Simulation summary

BaPt6Si4 (P1, #1) by r2SCAN → number of 5p electrons per barium atom in filled states 6.0, normalized first moment of the occupied Ba 5p projected density of states about E_F -13.18 eV, number of 5d electrons per platinum atom in filled states 9.0, normalized first moment of the occupied Pt 5d projected density of states about E_F -3.82 eV, number of 3p electrons per silicon atom in filled states 2.8, normalized first moment of the occupied Si 3p projected density of states about E_F -4.21 eV
Rb2ZnGeS4 (Fddd, #70) by r2SCAN+rVV10 → V_zz at the S nucleus 12.3 ×10²¹ V/m², η_Q(S) 0.74, magnitude of the S quadrupole coupling constant 20.6 MHz, position of the highest-frequency peak in the sulfur NQR spectrum 11.2 MHz